DFT results

## D022 NbAl₃, Sb substitutional on Al (Sb_{Al}) (site 1 of 2), 1 in 27
DFT (LDA) results
remark: doubtful: it includes the strain energy of another functional's geometry
substitution energy: 1.97 eV

## beta-Ti₃Au (space group Pm3̄n), Fe substitutional on Ti (Fe_{Ti}), 1 in 24
MACE-MPA-0 (machine-learned potential) results
substitution energy: 0.50 eV

## Zr₆FeAs₂ (zirconium iron arsenide) (space group P31m), Si substitutional on As (Si_{As}), 1 in 6
PET-OMAD-S (machine-learned potential) results
substitution energy: 0.77 eV

## Hf-Ti-Zn compound HfTiZn₂ (space group P4/mmm), Nb substitutional on Ti (Nb_{Ti}), 1 in 8
DFT-r2SCAN results
substitution energy: 0.58 eV

## TiWSi (titanium tungsten silicide) (space group Pnma), Nb substitutional on Ti (Nb_{Ti}), 1 in 8
r²SCAN+SOC results
substitution energy: 0.39 eV

## InGa₂N₂As (space group P3m1), Pb substitutional on In (Pb_{In}) (site 2 of 2), 1 in 8
PET-OMat-S (machine-learned potential) results
substitution energy: 1.80 eV

## In₃Te₄ (indium telluride) (space group R3̄m), Co substitutional on In (Co_{In}) (site 1 of 2), 1 in 12
r²SCAN+rVV10 results
remark: doubtful
substitution energy: 1.52 eV

## CdHg₅Te₆ (cadmium mercury telluride) (space group P1), Cu substitutional on Hg (Cu_{Hg}) (site 3 of 5), 1 in 10
r²SCAN+D3(BJ)-ATM results
substitution energy: 0.51 eV

## Sr-Zn-Ga-Sn compound Sr₂Zn₄GaSn₃ (space group P4̄m2), Bi substitutional on Sn (Bi_{Sn}) (4-fold site), 1 in 12
DFT-r2SCAN results
substitution energy: 0.26 eV

## kesterite Cu₂ZnSnSe₄, Zr substitutional on Sn (Zr_{Sn}), 1 in 5
DFT-PBEsol results
substitution energy: -1.77 eV

## 1T-HfTe₂, Cd substitutional on Hf (Cd_{Hf}), 1 in 9
rVV10 results
substitution energy: 2.44 eV

## Co-In compound CoIn₈ (space group P31m), Mg substitutional on In (Mg_{In}) (next to 9 In), 1 in 24
MACE-MPA-0 (machine-learned potential) results
substitution energy: -0.09 eV